{"compound": "Ce1 Np1 O8 Y2", "space_group": "Pmmm", "method": "r2SCAN+U", "distance to the convex hull [meV per atom]": 17, "mass per unit volume [g/cm³]": 7.44}